Computed values

crystal	system	method	remark	result
hydroxylated m-HfO2(001) surface at a bridging OH coverage of 7.6 nm⁻²	band of the bend of OH bonded to two Hf (the highest in wavenumber of 3 such; 2 modes per cell) at the reacting site before the step O-H* + SiMe3(NMe2) → O-SiMe3* + HNMe2, cell area 1.1 nm²	PBEsol	not checked against measurements	IR intensity per cell from the dynamic dipole normal to the surface 1.0 km/mol
gas-phase reaction Al(CH3)3 + cyclo[OSiH2OSiH2OSiH2OSiH2] → Al(OSiH2OSiH2OSiH2OSiH2CH3)(CH3)2	second reactant: a molecular model of a siloxane ring of four Si; surface modeled: silica	ωB97M-V//ωB97X-D3(BJ)	-	quantum tunnelling correction factor at 100 °C from the Eckart model for the highest transition state 1; quantum tunnelling correction factor at 200 °C from the Eckart model for the highest transition state 1; quantum tunnelling correction factor at 300 °C from the Eckart model for the highest transition state 1; quantum tunnelling correction factor at 400 °C from the Eckart model for the highest transition state 1
AlN(0001) with 75% F coverage relative to the top-layer Al sites	surface Al atom (bonded to F and 3 N; 1.8 Å below the surface's top heavy atom; one of 6 alike)	r2SCAN ΔSCF on r2SCAN+rVV10 geometries	its lab check passed, but had no case like this; the slab has an unscreened polarization field; its calibration, in a metal, may not carry over	Al 2p3/2 binding energy (referenced to the vacuum level, calibrated to one measured line) 80.69 eV
Sc–Xe pair (neutral atoms, isolated)	different orbitals for different spins, lowest state found	scalar-relativistic r2SCAN	-	expectation value of S² at a separation of 2 Å 0.84; expectation value of S² at a separation of 2.2 Å 1.19; expectation value of S² at a separation of 2.4 Å 1.25; expectation value of S² at a separation of 2.6 Å 1.28; expectation value of S² at a separation of 2.8 Å 1.29; expectation value of S² at a separation of 3 Å 1.29